First-principles data

DD-r2SCAN gives the Al_Sn-Sb_Sn complex in rutile SnO2 (in its lowest form at each charge) (remark: not checked against measurements) a relaxation volume in charge state +1 with the Fermi level at the valence band maximum of -9.4 Å^3 and a defect relaxation volume in charge state +1 at E_F = E_CBM of -0.8 Å^3.

HSE06 ΔSCF gives a Ga atom (bonded to 3 N at 1.97 to 2.07 Å and 1 Ga at 2.65 Å; 1.9 Å from the defect's centre; 4.5 Å into the GaN from the interface) (the lower in binding energy of 2 such) at an N vacancy (charge -1; 3.4 Å into the GaN from the interface) in a stack of SiO2 on (1-100)-oriented GaN (remark: atoms' shifts narrowly missed their lab check; one small model of the interface) a Ga 2p core-level shift relative to the same atom in the defect-free structure of -0.97 eV.

r2SCAN+rVV10 with HSE06 band edges gives Pt_Hf in 1T-HfS2 (remark: a charge may not be stable) a lowest stable charge state q of -2 e.

r2SCAN on HSE06 geometries gives the Al_Si-v_O complex in tetragonal ZrSiO4 (I41/amd, #141) (charge +2, spin 1/2, about C1 symmetry, nucleus: Zr with 8 O at 2.13 to 2.32 Å, 4.73 Å from the atom with the most spin) (remark: the isotropic part lacks core polarization; in a test radical the isotropic part was over 25% off the all-electron value) a ⁹¹Zr anisotropic hyperfine coupling constant b (A∥ = a + 2b) of -0.45 MHz.

rev-vdW-DF2 gives an ordered monolayer of the aminosilane C16H34F3NSi (O-H* + R-SiMe2(NMe2) → O-SiMe2R* + HNMe2, R = 12,12,12-trifluorododecyl) on hydroxylated α-Al2O3(0001), with 15.3 bridging OH per nm² (3.41 molecules per nm², 2 per cell) (remark: this kind of calculation missed its lab check; such tilts were far too large) a mean θ_tilt (tail axis to surface normal) of 47.5 degrees.

TASK on r2SCAN geometries gives the F-43m GaP host with zinc incorporated at 1.56% of the gallium lattice positions (3.9×10²⁰ cm⁻³) (periodic array of neutral dopants, at the undoped r2SCAN lattice, no spin-orbit coupling) (remark: not checked against measurements) a change in VBM energy due to doping, with the host atom cores as reference of 0.066 eV, a fraction of spectral weight preserved at the valence band edge of 96 %, an atom-projected weight of Zn at the valence band edge E_V of 1.7 %, an E_C(doped) − E_C(undoped) with the host cores aligned of 0.033 eV, a spectral weight retained by the conduction band edge of 99 % and a proportion of the CBM wavefunction residing on Zn of 0.3 %.

PBE0-D3(BJ) on r2SCAN+rVV10 geometries gives the reaction Ti-O + H2 → Ti-H + H-O of one molecule with one Ti-O bond in amorphous SrTiO3 (at one 1.79 Å bond picked for a low transition state, with the attacked Ti bonded to 5 O, and the leaving O to 1 Ti and 3 Sr at angles of 108°, 119° and 131° to the bond) (remark: a learned potential made the glass; reducing the cations instead may be far more favourable; the attacked bond doesn't fully break) a calculated E_LUMO − E_HOMO at Γ for the TS cell of 5.35 eV and a calculated Γ-point band gap of the product supercell of 5.10 eV.

rev-vdW-DF2 gives the band of the bend of CH bonded to two C and Ru (the 3rd highest in wavenumber of 3 such; 5 modes per cell) at the reacting site before the step O-Ru(EtCp)* + N2H4 → O-Ru(NHNH2)* + EtCpH (earlier: Ru(EtCp)(dmpd) binds at O-H and loses dmpd as Hdmpd; dmpd = 2,4-dimethylpentadienyl) on hydroxylated α-cristobalite SiO2(101) (single silanols, 4.9 OH/nm²) (1.6 nm² cell) (remark: not checked against measurements) an infrared intensity per cell for polarization perpendicular to the surface of 68 km/mol.

dielectric-dependent r2SCAN hybrid on r2SCAN geometries gives P on C's site at the Si core of the 90° Shockley partial in SiC (F-43m) (Burgers vector 1/6⟨112⟩, line along ⟨110⟩, glide plane (111), core structure: glide set, with the double-period reconstruction, one defect per 12.3 Å of line) (remark: the same calculation in r2SCAN missed its lab check in Si) a defect–dislocation binding energy for q = +1, positive for attraction of 1.64 eV.

HSE06 on r2SCAN geometries gives an O vacancy with one H 3.7 Å away (charge 0; as H on metal; the missing O was bonded to 2 In and 1 Ga; the metals nearest to the vacant site are In at 2.0 Å, Zn at 2.2 Å, Zn at 2.6 Å, Zn at 2.7 Å and Ga at 2.9 Å) in amorphous InGaZnO4 cooled from the melt at 270 K/ps (remark: not checked against measurements; a learned potential made the glass; it may ionize in a larger cell) an RMS field spread σ_B of the whole In, Ga and H EPR hyperfine pattern about its center of gravity of 649.8 mT, a root-mean-square width of the entire electron spin resonance spectrum arising from indium, gallium and hydrogen hyperfine interactions (neglecting the nucleus that broadens it most) of 12.4 mT and a PR_spin (fraction of cell, ≈170 atoms) of 0.025.

optB88-vdW//rev-vdW-DF2 gives the surface reaction AlH(CH3)2(ads) → Al(CH3)2(ads) + H(ads) on Al/Rh-terminated RhAl(110) with 15.8 Rh adatoms per nm² (1.01 nm² cell) (remark: this method puts whole depositions too far uphill; a bond is so stretched that an adsorbate may be little more than its pieces; a pose with a barely broken bond is lower; an adsorbed state may be short-lived; it may split as it lands) a ΔE_rxn (species adsorbed separately) of 0.14 eV.

r2SCAN on HSE06 geometries gives Ag_Si in beta-Si3N4 (charge 0, spin 3/2, about Cs symmetry, nucleus: N with 2 Si at 1.71 Å and 1 Ag at 2.05 Å, 3.07 Å from the atom with the most spin) (remark: in a test radical the isotropic part was over 25% off the all-electron value) a ¹⁴N Fermi contact hyperfine constant of 18.1 MHz and a dipolar hyperfine coupling T of ¹⁴N (A∥ = A_iso + 2T) of 5.68 MHz.

r²SCAN gives interstitial La in amorphous Si4O5N2 (charge +2, Fermi level at mid-gap, mean over cells' lowest sites) (remark: not checked against measurements; a learned potential made the glass; charge or spin leaves the guest in some cells) a formation energy in the La-rich limit (bulk La reference) of -1.15 eV and a solution energy relative to a free La atom of -5.08 eV.

harmonic transition-state theory on RPBE//rev-vdW-DF2 predicts that the reaction ZrCpCl3* → ZrCl3* + (Cp)* on Si-terminated ZrSi2(021) (axes c < a < b) (remark: the reactant is unbound in this method, so this means little) has a log10 of the forward rate constant in s⁻¹ at 200 °C of -2.7, a log10 of the forward rate constant in s⁻¹ at 300 °C of 0.1 and a log10 of the forward rate constant in s⁻¹ at 400 °C of 2.1.

rev-vdW-DF2//r2SCAN+rVV10 gives the removal of one surface atom as H2O(g) on initially clean Cu2O(111) with 14.5 adsorbed HCl molecules per nm² (1.24 nm² cell) (remark: not checked against measurements; a rebuilt layer, which a real surface needn't reach; an upper bound) a lowest removal energy found among the sites, with any ligands supplied by the surface of 0.80 eV.

r2SCAN+rVV10 gives aniline adsorbed on GaAs(100)-(2×2), ending in As-S pairs (coverage 0.78 per nm², intact) a smallest interatomic distance between non-bonded adsorbate N and surface As atoms of 2.85 Å and a largest-magnitude change in C-N bond length on adsorption (signed) of 0.015 Å.

rev-vdW-DF2 predicts that the reaction CH3CH2OH* → CH3CHOH* + H* on Mo(110) precovered with 2.7 CH2CHCH2 per nm² (1.12 nm² cell) (remark: this method missed its lab check on clean surfaces' barriers) has an activation barrier relative to the adsorbed reactant of 0.67 eV, an E_TS − E(separately adsorbed products) of 0.98 eV and a transition-state energy relative to that on the clean surface, both referenced to the gas phase of 0.27 eV.

PBEsol ΔSCF on HSE06 geometries gives an O atom (bonded to 3 Zn at 2.00 to 2.07 Å and 1 In at 2.17 Å; 6.0 Å from the defect's centre; 6.9 Å into the amorphous InGaZn4O7 from the interface) at N on O's site with added H (charge +3; spin moment 1 μB; 5.8 Å into the amorphous InGaZn4O7 from the interface) in a stack of a-Al2O3/a-InGaZn4O7 stack (remark: atoms' shifts narrowly missed their lab check; one small model of the interface; includes a wider rearrangement of the stack; atoms move off their sites) an initial-state O 1s CLS vs. the mean line of the defect-free a-InGaZn4O7 interior of 0.09 eV and a final-state contribution to the O 1s core-level shift relative to the mean line inside defect-free amorphous InGaZn4O7 of -0.10 eV.

PBEsol on HSE06 geometries gives the As_N-Fe_Ga complex in wurtzite GaN (charge +1, spin 2, about C3v symmetry, nucleus: Ga with 3 N at 1.92 to 1.93 Å and 1 As at 2.32 Å, 3.83 Å from the atom with the most spin, mean of 3 alike) (remark: may be spin-contaminated) a nuclear quadrupole coupling constant (NQCC) of gallium-69 of 20.9 MHz and an integrated spin magnetization in the atom's Voronoi volume of 0.017 electrons.

HSE06 ΔSCF on r2SCAN+rVV10 geometries predicts that a surface Hf atom (bonded to 7 O; 1.5 Å below the adsorbate-free surface's top heavy atom) beside intact adsorbed Ti(OMe)4 on hydroxylated monoclinic HfO2(-111), with 2.3 terminal OH and 2.3 bridging OH per nm² (coverage 0.76 per nm²) (remark: its lab check passed, but had no case like this; a bond of the surface opens; less sure for a transition metal in a compound) has a Hf 4f7/2 relative binding energy (substrate line set to zero) of -0.14 eV.

r²SCAN predicts that an In atom (with a share of the trapped electrons; neighbours O at 2.11, 2.25, 2.40 and 2.42 Å; nearest metal Ga at 2.63 Å; 1.39 Å from the defect) at an O vacancy with one H 3.9 Å away (charge -1; as H on metal; the missing O was bonded to 1 In and 2 Ga; the metals nearest to the vacant site are In at 1.4 Å, Ga at 1.7 Å, Zn at 2.2 Å, Ga at 2.8 Å and Zn at 3.6 Å) in non-crystalline In–Ga–Zn oxide with [In]:[Ga]:[Zn] = 1:2:1 (remark: such values missed their lab check, which had only other elements; a learned potential made the glass; metals trap two of the electrons, and in HSE06 such forms are almost never as stable as charge +1) has a ¹¹⁵In quadrupolar coupling constant C_Q of -486 MHz and a quadrupole asymmetry parameter η of 0.17.

r2SCAN on HSE06 geometries gives Ca on Al's site next to a vacancy of N in wurtzite AlN (P63mc) (charge +1, spin 1/2, about Cs symmetry, nucleus: Ca with 4 N at 2.19 to 2.87 Å, part of the defect, 3.11 Å from the atom with the most spin) (remark: the isotropic part lacks core polarization) an isotropic hyperfine coupling constant a_iso of ⁴³Ca of -52.9 MHz and an anisotropic ⁴³Ca hyperfine constant b (A∥ = a + 2b) of -7.02 MHz.

r2SCAN ΔSCF on HSE06 geometries gives an O atom (bonded to 2 Si at 1.59 to 1.78 Å with an angle of 120°; 2.3 Å from the defect's centre; 5.8 Å into the amorphous SiO2 from the other interface) at interstitial H (charge -1; 6.0 Å into the amorphous SiO2 from the interface) in a stack of SiO2/Si(111) interface (remark: atoms' shifts narrowly missed their lab check; one small model of the interface) an O 1s core-level shift relative to the same atom in the defect-free structure of -2.54 eV.

ωB97M-V/SMD//B3LYP-D4 predicts that the aqueous cleavage of the Si-H bond of SiH(CH3)2-H (a cluster model of hydrogen-rich SiC or SiCO) by HF (3 further explicit waters, etchant at 1 mol/L, direct path with no adduct) (remark: this method missed its lab check) has an electronic energy change on forming the reactant complex from the isolated reactants of -15.1 kJ/mol, an apparent electronic barrier ΔE‡ from the separated reactants, Si-F forms, Si-H breaks and 4 H transfers of 61.3 kJ/mol and an electronic energy of the post-reactive complex measured from the reactants at infinite separation of -83.8 kJ/mol.

RPBE + transition-state theory with r2SCAN vibrations predicts that the Si adatom on Si-terminated C11b WSi2(101) (ideal cut, lowest-energy termination) (remark: the same calculation in r2SCAN missed its lab check on pure metals' adatoms; this ideal face wouldn't be stable in equilibrium) has a log10 of the surface-defect hopping diffusivity in cm²/s at 300 °C, transverse to [010] of -7.2.

optB88-vdW//rev-vdW-DF2 predicts that decomposition of adsorbed CHCC to adsorbed CHC and adsorbed atomic carbon on Al-terminated NiAl(100) (remark: the same calculation in rev-vdW-DF2 missed its lab check; a much lower path may exist) has an activation barrier relative to the adsorbed reactant of 2.12 eV.

PBEsol at r2SCAN's lattice gives the Cl_Te-P_Te complex in zinc-blende CdTe (F-43m, #216) (charge 0, Cs symmetry, local vibrational mode: the 3rd highest of 4, mainly a stretch of Cd-P) a harmonic mode frequency ω (64-site supercell, Brillouin zone sampled at one point) of 275 cm^-1.

r2SCAN-D4/SMD//B3LYP-D4 gives the aqueous cleavage of the Si-N bond of Si(NH2)2(OH)-NH2 (a cluster model of silicon nitride) by OH⁻ with N(CH3)4⁺ (3 further explicit waters, etchant at 1 mol/L, its parts already together, associative path) (remark: this method missed its lab check; the change with temperature is unreliable; ωB97M-V's Si-N barriers are far below those from measured etch rates) a base-10 logarithm of the per-bond Eyring rate in s⁻¹ at 80 °C and a pre-associated etchant concentration of 1 mol L⁻¹ of 2.5.

RPBE gives a single Al adatom at a type-A step edge (square microfacet) of Ni(111) a distance to the nearest Ni atom at the step's foot of 2.40 Å, a QTAIM charge at the foot of the step of 1.19 e and a size of the Hirshfeld local spin moment at the step foot of 0.08 Bohr magnetons.

LAK on r2SCAN geometries gives an H atom (neighbours Ga at 1.62 Å (which has 4 O), Ga at 1.93 Å (5 O); nearest O at 2.44 and 2.59 Å) at an O vacancy holding one H (charge 0; as H on metal; the missing O was bonded to 3 Ga; nearest metals Ga at 1.6 Å, Ga at 2.2 Å, Ga at 2.6 Å, Ga at 2.8 Å and Ga at 3.1 Å) in amorphous In-Ga mixed oxide with a molar In-to-Ga ratio of 1:2 (remark: a learned potential made the glass; this form is never the stable one in HSE06) a spin-up minus spin-down s-electron count in the atomic PAW sphere of 0.006 electrons.

RPBE//rev-vdW-DF2 gives the reaction N2H4* → 2 NH2* on Ru(0001) precovered with 2.0 tmm per nm² (1.02 nm² cell, tmm: trimethylenemethane) (remark: not checked against measurements) a ΔE_rxn (species adsorbed separately) of -1.81 eV.

PBEsol ΔSCF on HSE06 geometries gives an O atom (bonded to 1 H at 0.97 Å and 2 In at 2.09 to 2.18 Å; bonded to the added H; 2.7 Å into the amorphous In2O3 from the interface) at interstitial H (charge +1; 2.1 Å into the amorphous In2O3 from the interface) in a stack of a-HfO2/a-In2O3 stack (remark: atoms' shifts narrowly missed their lab check; one small model of the interface) an O 1s binding energy shift relative to the average inside the defect-free amorphous In2O3 of 1.55 eV, an initial-state O 1s CLS vs. the mean line of the defect-free a-In2O3 interior of 0.71 eV and a final-state contribution to the O 1s core-level shift relative to the mean line inside defect-free amorphous In2O3 of 0.84 eV.